Sc4ZrAg in P4/mmm, (001) biaxial strain, ε = +2.4% / r2SCAN+SOC / density of states within about 0.2 eV of the Fermi level: 1.398 states/eV per atom
AgCd in Pm-3m / DFT (PBEsol) / density of states within about 0.2 eV of the Fermi level: 0.254 states/eV per atom / mean Fermi velocity: 15.13 10⁵ m/s
YZrGe in P4/nmm / GAM / density of states within about 0.2 eV of the Fermi level: 0.985 states/eV per atom
Ca5Au4Tl in P4/mmm / r2SCAN meta-GGA / density of states within about 0.2 eV of the Fermi level: 0.597 states/eV per atom
PtZn7 in Fm-3m / DFT (PBEsol) / density of states within about 0.2 eV of the Fermi level: 0.228 states/eV per atom
SbBS in R-3m / mBEEF / density of states within about 0.2 eV of the Fermi level: 0.130 states/eV per atom
Pd3Se2 in R32 / r2SCAN meta-GGA / density of states within about 0.2 eV of the Fermi level: 0.370 states/eV per atom / shear modulus (Hill average): 32.88 GPa / Young's modulus (Hill average): 88.76 GPa / elastic constant C11: 150.3 GPa / elastic constant C12: 96.46 GPa / elastic constant C13: 61.33 GPa
VPt4Ge3 in I4/mmm / SCAN / density of states within about 0.2 eV of the Fermi level: 0.480 states/eV per atom / spin polarisation near the Fermi level: 13.46 % / largest spin moment on one atom: 1.785 μB
Cu2SnTe3 in Imm2, (010) biaxial strain, ε = +1% / optB88-vdW / density of states within about 0.2 eV of the Fermi level: 0.223 states/eV per atom / energy relative to the unstrained cell: 1.675 meV/atom / mean in-plane stress, positive in tension: 0.776 GPa
Nb5Pb in Cmmm, (010) biaxial strain, ε = +1% / DFT-LDA / density of states within about 0.2 eV of the Fermi level: 0.877 states/eV per atom
CoAu3 in Pm-3m / DFT-LDA (remark: not the ground state) / density of states within about 0.2 eV of the Fermi level: 1.899 states/eV per atom / mean Fermi velocity: 1.671 10⁵ m/s / largest spin moment on one atom: 1.703 μB
CrIr2 in Cmcm / DFT-LDA / density of states within about 0.2 eV of the Fermi level: 0.719 states/eV per atom
SrTaO3 in I4/mcm, uniaxially strained by +1.5% along [110] / WC / density of states within about 0.2 eV of the Fermi level: 0.242 states/eV per atom
S in I4/mmm, pressurized to 3 GPa / DFT-LDA / density of states within about 0.2 eV of the Fermi level: 0.304 states/eV per atom / mean Fermi velocity: 9.322 10⁵ m/s
Ir2Cu3Al3 in P3m1, (0001) biaxial strain, ε = +1% / AM05+SOC / density of states within about 0.2 eV of the Fermi level: 0.329 states/eV per atom
RaCrS2 in P4/nmm, (001) biaxial strain, ε = +1.5% / DFT-LDA / density of states within about 0.2 eV of the Fermi level: 0.185 states/eV per atom / spin polarisation near the Fermi level: 51.48 % / largest spin moment on one atom: 3.153 μB / magnetocrystalline anisotropy (positive for an easy axis): 0.149 meV/atom / magnetocrystalline anisotropy per volume (positive for an easy axis): 1.007 MJ/m³ / orbital moment of the most magnetic element: -0.019 μB
AuAg2Te2 in C2/m, (010) biaxial strain, ε = -1.2% / HSE06 hybrid DFT / density of states within about 0.2 eV of the Fermi level: 0.119 states/eV per atom
Hf4NbC4 in I4/m / DFT-LDA / density of states within about 0.2 eV of the Fermi level: 0.427 states/eV per atom
ZnBi2O6 in C2 / SOGGA / density of states within about 0.2 eV of the Fermi level: 0.197 states/eV per atom
Ti2WAl2 in C2/m, -1.2% biaxial strain in the (001) plane / HSEsol / density of states within about 0.2 eV of the Fermi level: 0.449 states/eV per atom / energy relative to the unstrained cell: 4.366 meV/atom / mean in-plane stress, positive in tension: -3.981 GPa
Ti2Si2WC5 in P3m1 / DFT-LDA / density of states within about 0.2 eV of the Fermi level: 0.385 states/eV per atom
Ba3Ag2Bi4 in C2/m / HISS / density of states within about 0.2 eV of the Fermi level: 0.136 states/eV per atom
CoCu2In3 in P-3m1 / r2SCAN meta-GGA / density of states within about 0.2 eV of the Fermi level: 0.351 states/eV per atom / shear modulus (Hill average): 33.73 GPa / Young's modulus (Hill average): 92.16 GPa / elastic constant C11: 178.3 GPa / elastic constant C12: 94.08 GPa / elastic constant C13: 78.97 GPa
CrVMoN3 in P3m1, at the lattice parameters of CrVZrN3 / r2SCAN meta-GGA / density of states within about 0.2 eV of the Fermi level: 0.702 states/eV per atom / spin polarisation near the Fermi level: 4.99 % / largest spin moment on one atom: 2.403 μB
PdAuIn in I4mm, -1.5% uniaxial strain along [001] / r2SCAN meta-GGA / density of states within about 0.2 eV of the Fermi level: 0.340 states/eV per atom / mean Fermi velocity: 11.00 10⁵ m/s / energy relative to the unstrained cell: 0.937 meV/atom / uniaxial stress, positive in tension: -1.022 GPa
MoPt2 in Immm / DFT (PBEsol) / density of states within about 0.2 eV of the Fermi level: 0.595 states/eV per atom / mean Fermi velocity: 5.480 10⁵ m/s
Hf3Zr3PtSb2 in P-62m / MS-B86bl / density of states within about 0.2 eV of the Fermi level: 0.594 states/eV per atom
ZrCo2P2 in P-3m1 / r2SCAN meta-GGA (remark: doubtful: the average over energy may be far from the value at the Fermi level itself, and can even change the other way) / density of states within about 0.2 eV of the Fermi level: 0.791 states/eV per atom
Ir3Ga in Fm-3m / r2SCAN meta-GGA / density of states within about 0.2 eV of the Fermi level: 0.897 states/eV per atom / mean Fermi velocity: 2.423 10⁵ m/s / spin polarisation near the Fermi level: -16.29 % / largest spin moment on one atom: 0.671 μB
MnCo2Al in Fm-3m, -1.5% biaxial strain in the (001) plane / DFT (PBEsol) / density of states within about 0.2 eV of the Fermi level: 0.525 states/eV per atom / mean Fermi velocity: 1.537 10⁵ m/s / spin polarisation near the Fermi level: 85.66 % / largest spin moment on one atom: 2.580 μB / magnetocrystalline anisotropy (positive for an easy axis): 0.029 meV/atom / magnetocrystalline anisotropy per volume (positive for an easy axis): 0.423 MJ/m³
InMoN2 in Pmm2 / MS-PBEl / density of states within about 0.2 eV of the Fermi level: 0.462 states/eV per atom / mean Fermi velocity: 4.055 10⁵ m/s
CoZn6Pd in P4/mmm / DFT (PBEsol) / density of states within about 0.2 eV of the Fermi level: 0.503 states/eV per atom